a single Mn adatom on Mo(110) under 3% of biaxial compression was studied in transition-state theory on PBEsol with r2SCAN+rVV10's prefactor (remark: not checked against measurements), where its hopping rate per path in the easiest direction at 25 °C equals 2.1e+07 s⁻¹, its hopping rate per path in the easiest direction at 100 °C equals 2.1e+08 s⁻¹, its hopping rate per path in the easiest direction at 250 °C equals 3e+09 s⁻¹ and its hopping rate per path in the easiest direction at 400 °C equals 1.3e+10 s⁻¹.
Within r2SCAN on HSE06 geometries, an In–Mg defect pair (In_Ga–Mg_Ga) in β-Ga2O3 (C2/m) (charge 0, spin 1/2, on the Ga site with 6 O at a mean 2.00 Å and the Ga site with 6 O at a mean 2.00 Å, about C1 symmetry, nucleus: In with 6 O at 2.08 to 2.20 Å, part of the defect, 4.8 Å from the atom with the most spin) is found to have an indium-115 quadrupole coupling constant eQV_zz/h of 124 MHz and a spin density integrated over the atom's Voronoi cell of 0.000 electrons.
Within HSE06, an O vacancy with one H 3.9 Å away (charge 0; as H on metal; the missing O was bonded to 1 In, 2 Ga and 1 Zn; the metals nearest to the vacant site are In at 2.0 Å, Zn at 2.3 Å, Zn at 2.4 Å, In at 2.6 Å and Zn at 3.5 Å) in low-density a-InGaZnO4 (ρ = 5.24 g/cm³) (remark: not checked against measurements; a learned potential made the glass; it may ionize in a larger cell) is found to have an E_q − ½(E_(q−1) + E_(q+1)) (> 0: charge state q never stable) of 0.94 eV.
The etch step *Zr + *OH + HF(g) + NH3(g) → *Zr-F + H2O(g) + NH3(g) (HF turning OH into H2O, with NH3 as the proton's relay) on hydroxylated m-ZrO2(-111), 2.3 terminal OH, 2.3 bridging OH and 2.3 H2O nm⁻² (computational cell spanning 1.33 nm² in the surface plane) was studied in RPBE//r2SCAN+rVV10 (remark: not checked against measurements), where its energy of co-adsorption of both molecules prior to reaction (exothermic negative) equals -1.08 eV, its ΔE_rxn with reactants and products at infinite separation equals -0.37 eV and its rxn energy (sep. reactants → sep. products, best site found) equals -0.57 eV.
Within HSE06 ΔSCF on r2SCAN+rVV10 geometries, a surface O atom (bonded to Hf, and to Zr of the adsorbate; 0.3 Å above the adsorbate-free surface's top heavy atom) beside the adsorbed product of the step O-H* + O-Zr(NMe2)3* → (O)2Zr(NMe2)2* + HNMe2 (earlier: Zr(NMe2)4 binds at O-H and loses NMe2 as HNMe2) on surface-hydroxylated m-HfO2(-111) (2.3 OH_t and 2.3 OH_br per nm²) (0.76 nm⁻² coverage) (remark: its lab check passed, but had no case like this; the product may have lower forms) is found to have an O 1s core ionization energy (relative to the vacuum level of the surface with no adsorbate, calibrated using one experimental peak) of 533.99 eV and an O 1s BE shift from the substrate signal of -1.20 eV.
Within r2SCAN, a Ga atom (neighbours O at 1.81, 1.82 and 1.85 Å; H at 1.64 Å; nearest metal Zn at 2.90 Å; 1.64 Å from the defect) at an O vacancy holding two H (charge 0; as two H on metals; the missing O was bonded to 1 Ga and 3 Zn; nearest metals Ga at 1.6 Å, Zn at 2.1 Å, Zn at 2.2 Å, Zn at 3.0 Å and Zn at 3.5 Å) in amorphous oxide of Ga and Zn in the atomic ratio 1:5 (remark: not checked against measurements; a learned potential made the glass; includes a lasting rearrangement of the glass; with the core hole its sign may differ) is found to have an initial-state Ga 1s core-level binding energy shift relative to the Ga average in the defect-free film of 0.12 eV and an initial-state Ga 1s core-level shift (CLS) from the same atom's binding energy in the pristine structure of 0.69 eV.
a bilayer of α-In2Se3-type In2S3 (fourfold side up) on α-In2Se3-type In2S3 (fourfold side down) with its upper layer shifted 5/12 of the cell's long diagonal from AbBcA AcBbA stacking (at -4% biaxial strain, sites lettered from the bottom, anions in capitals, AbBcA BaCcB is at 1/3) was studied in r2SCAN+rVV10 (remark: not checked against measurements; a layer's own planes slip at some shifts, so it may keep its form only by symmetry), where its stacking energy with respect to AbBcA BaCcB equals 7.79 meV per unit cell, its vertical separation between the closest atomic planes of neighboring layers equals 3.101 Å and its dipole potential step (upper vacuum relative to lower vacuum) equals 10.6 mV.
Within HSE06, V_O near the Al2SiO5/GaN(0001) interface (3.7 Å into the amorphous Al2SiO5 from interface 2, the N face, (000-1), of GaN against Al2SiO5, at a site bonded to 1 Al + 1 Si, Fermi level at the VBM of GaN, against O2 molecules) (remark: one site in one model; includes a wider rearrangement of the stack; not converged with the cell's size; not checked against measurements) is found to have a formation energy, charge state 0 of 4.98 eV.
Within ωB97M-V/SMD//B3LYP-D4, H3O⁺-assisted cleavage of the Si–N bond by HF in water for the SiF3-NHCH3 cluster model of SiCN (associative reaction path, 1 M etchant as a preformed complex, 3 added explicit waters) (remark: this method missed its lab check; no saddle was found, so a constrained structure stands in for it; in ωB97M-V/SMD it lies below a neighboring minimum, so is no barrier from that side) is found to have a ΔG‡(TS1) vs. separated reactants (Si–O formation, 25 °C) of 32.1 kJ mol⁻¹.
Within HSE06 on r2SCAN geometries, an In atom (bonded to 5 O; to 6 O without the defect; 3.34 Å from the defect) at an O vacancy holding two H (charge 0; as two H on metals; the missing O was bonded to 1 In, 1 Ga and 2 Zn; nearest metals In at 2.1 Å, Zn at 2.1 Å, Zn at 2.1 Å, Ga at 2.5 Å and Zn at 3.4 Å) in amorphous In-Ga-Zn oxide (In:Ga:Zn = 1:1:2) (remark: such values missed their lab check, which had only other elements; a learned potential made the glass) is found to have a nuclear quadrupole interaction constant C_Q(¹¹⁵In) of -320 MHz.
Within r2SCAN, a N-on-O substitution (N_O) in ZrSiO4 (I41/amd) (spin state with total moment 0 μB for defect charge +1 and 1 μB for defect charge 0) (remark: one charge is never the lowest (negative U); the same atoms are lower as another defect; the spin is unsure; a lower electronic state was found; the carrier changes its orbital on the way; one vibration describes it poorly; from an extrapolated curve; such barriers missed their lab check, and real ones can be far lower) is found to have a height of the crossing point above the initial-state minimum in the configuration coordinate diagram, electron capture at q = +1 of 0.01 eV.
Interstitial B (B_i) in low quartz (SiO2) (spin state with total moment 0 μB for defect charge +3 and 1 μB for defect charge +2) was studied in DD-r2SCAN (remark: one charge is never the lowest (negative U); an unsure charge correction), where its (3+/2+) thermodynamic transition level above the valence band edge equals 5.14 eV and its (3+/2+) thermodynamic transition level below the conduction band edge equals 5.44 eV.
Within PBEsol, Sr/W co-doped tetragonal ZrO2 (P42/nmc) with 6.25% Sr and 6.25% W on the cation sites (relaxed lattice parameters and positions (zero stress), one Zr28Sr2W2O64 SQS, no configurational averaging) (remark: not checked against measurements) is found to have a short lattice constant of the pseudocubic cell of 5.098 Å, an intermediate pseudocubic lattice parameter of 5.118 Å and a length of the longest pseudocubic cell edge of 5.218 Å.
interstitial F in a stack of monoclinic HfO2(001) between TiN(111) electrodes (1.3 Å from the electrode's outer plane at interface 1, 6.3×10¹³ per cm²) was studied in r2SCAN (remark: one site in one model; only its sign was checked against measurements), where its electron injection barrier shift (positive = EWF increase) equals -0.07 eV.
substitutional nitrogen (N_O) near the interface in an amorphous Al2O3-on-InGaZnO4 stack, both layers amorphous (2.6 Å into the amorphous Al2O3 from interface 2, at a site bonded to 2 Al, Fermi level at the VBM of amorphous InGaZnO4, against N2 molecules and O2 molecules) was studied in HISS (remark: one site in one model; includes a wider rearrangement of the stack; not converged with the cell's size; an unsure charge correction; its depth differs with its charge; not checked against measurements), where its formation energy, charge state +4 equals -3.33 eV.
An Ag–Al defect pair (Ag_Zn–Al_Zn) in wurtzite ZnO (charge +1, spin 1/2, about C1 symmetry, nucleus: Al with 4 O at 1.75 to 1.79 Å, part of the defect, 3.46 Å from the atom with the most spin) was studied in r2SCAN on HSE06 geometries (remark: the isotropic part lacks core polarization), where its isotropic ²⁷Al HFCC equals -0.23 MHz and its ²⁷Al anisotropic hyperfine constant b (A∥ = a + 2b) equals 0.26 MHz.